Calculated properties

r²SCAN run on trigonal K2LaIO6 [P-31c] finished: net magnetic moment μ = 0.00 Bohr magnetons per atom
DD-RSH-CAM run on tetragonal LiAlH4 [I-4] finished: computed energy by which the lowest direct gap exceeds the band gap with the DD-RSH-CAM functional = 0.61 eV
HSE06 run on RuAsTe [P21/c] finished: computed bandgap energy = 0.73 eV
a fit to the RPA's screening (on r2SCAN's bands) run on rhombohedral PbMg(CO3)2 [R-3] finished: inverse screening length μ = 1.39 Å⁻¹
r²SCAN run on tetragonal CsTi2As2 [I4/mmm] finished: formation enthalpy = -0.84 eV/atom
r²SCAN run on quartz-type BAsO4 [P3121] finished: formation enthalpy = -1.79 eV/atom
r2SCAN+rVV10 run on cinnabar (HgS) [P3121] finished: computed bandgap energy = 1.64 eV [experimental value: band gap = 2.1 eV (cinnabar (alpha), direct)]
GGA-PBEsol run on K2C3O7 [C2] finished: atomic volume = 14.4 Å3/atom